EAM (force field) run on TiAlCu3 [No. 160] (remark: doubtful: the cell and its end members may not have kept one structure) finished: mixing energy relative to TiCu4 and TiAl4 in the I4/m structure = -49.66 meV/atom